{"formula": "Nb5WOs2(02-21) slab", "sg": "R-3m", "xc": "DFT-r2SCAN", "E_vac − E_F [eV]": 3.81}
{"formula": "ordered W0.75Mo0.25(110) slab", "sg": "Fm-3m", "xc": "DFT-r2SCAN", "E_vac − E_F [eV]": 4.79}
{"formula": "Ta3W(010) slab", "sg": "Immm", "xc": "DFT-r2SCAN", "E_vac − E_F [eV]": 4.84}
{"formula": "HfTa2C2(001) slab", "sg": "Immm", "xc": "DFT-r2SCAN", "E_vac − E_F [eV]": 2.77}
{"formula": "ordered Ta0.5Nb0.5(111) slab", "sg": "P42/mmc", "xc": "DFT-r2SCAN", "E_vac − E_F [eV]": 3.73}
{"formula": "Th2SiC(11-20) slab", "sg": "P63/mmc", "xc": "DFT-r2SCAN", "E_vac − E_F [eV]": 2.58}
{"formula": "TbCo2P(211) slab", "sg": "Pnma", "case": "no spin", "xc": "DFT-r2SCAN", "E_vac − E_F [eV]": 3.70}
{"formula": "Pt9As8", "sg": "Fm-3m", "case": "(211) surface", "xc": "r²SCAN+rVV10", "E_vac − E_F [eV]": 4.93}
{"formula": "MnNi2", "sg": "Immm", "case": "(013) surface", "xc": "DFT-r2SCAN", "E_vac − E_F [eV]": 4.79}
{"formula": "CsCu8(0001) slab", "sg": "P-3m1", "xc": "r²SCAN+rVV10", "E_vac − E_F [eV]": 1.87}
{"formula": "La2Pt5B2(102) slab", "sg": "P4/mmm", "xc": "DFT (LDA)", "E_vac − E_F [eV]": 4.09}
{"formula": "Cs2BaAu4", "sg": "Immm", "case": "(001) surface", "xc": "DFT-r2SCAN", "E_vac − E_F [eV]": 1.51}
{"formula": "KLiNb2O4(0001) slab", "sg": "P63/mmc", "xc": "DFT-r2SCAN", "E_vac − E_F [eV]": 2.58}
{"formula": "BaPd", "sg": "P63/mmc", "case": "(10-10) surface", "xc": "DFT-PBEsol", "E_vac − E_F [eV]": 1.86}
{"formula": "FeCo2Zn(311) slab", "sg": "Fm-3m", "xc": "DFT-r2SCAN", "E_vac − E_F [eV]": 4.21}
{"formula": "TiV5C6(131) slab", "sg": "C2/m", "xc": "DFT-r2SCAN", "E_vac − E_F [eV]": 4.11}
{"formula": "Y2AlSi2(121) slab", "sg": "Immm", "xc": "DFT-r2SCAN", "E_vac − E_F [eV]": 3.42}
{"formula": "CaYSi2Te6(100) slab", "sg": "P-1", "xc": "r²SCAN+rVV10", "E_vac − E_F [eV]": 5.30}
{"formula": "TaNiB2(101) slab", "sg": "Pnma", "case": "no spin", "xc": "DFT-r2SCAN", "E_vac − E_F [eV]": 4.54}
{"formula": "NiPd5(102) slab", "sg": "P4/mmm", "xc": "DFT-r2SCAN", "E_vac − E_F [eV]": 4.92}
{"formula": "Hf2SiAs3(001) slab", "sg": "P-4m2", "xc": "DFT-r2SCAN", "E_vac − E_F [eV]": 5.38}
{"formula": "Heusler ScPd2Sn(211) slab", "sg": "Fm-3m", "xc": "DFT-r2SCAN", "E_vac − E_F [eV]": 3.95}
{"formula": "L10 NiPt", "sg": "P4/mmm", "case": "(100) surface", "xc": "DFT-r2SCAN", "E_vac − E_F [eV]": 4.80}
{"formula": "MnCr2O6(001) slab", "sg": "P42/mnm", "xc": "DFT-r2SCAN", "E_vac − E_F [eV]": 7.24}
{"formula": "SrCu2Si2", "sg": "I4/mmm", "case": "(112) surface", "xc": "DFT-PBEsol", "E_vac − E_F [eV]": 3.93}
{"formula": "IrCu2Zn", "sg": "P4/mmm", "case": "(212) surface", "xc": "DFT-r2SCAN", "E_vac − E_F [eV]": 4.67}
{"formula": "HgIn6Te4(11-1) slab", "sg": "P-1", "xc": "r²SCAN+rVV10", "E_vac − E_F [eV]": 4.51}
{"formula": "Pt2Zn(20-3) slab", "sg": "P2/m", "xc": "DFT-r2SCAN", "E_vac − E_F [eV]": 5.24}
{"formula": "NiWN2(11-24) slab", "sg": "P63/mmc", "xc": "DFT-r2SCAN", "E_vac − E_F [eV]": 4.56}
{"formula": "NiAlO2", "sg": "R-3m", "case": "(01-12) surface, no spin", "xc": "DFT (LDA)", "E_vac − E_F [eV]": 4.82}
{"formula": "CrSeS", "sg": "Imma", "case": "(110) surface", "xc": "DFT-r2SCAN", "E_vac − E_F [eV]": 5.81}
{"formula": "ScTiRu4AlSi(111) slab", "sg": "P4/mmm", "xc": "DFT-r2SCAN", "E_vac − E_F [eV]": 4.03}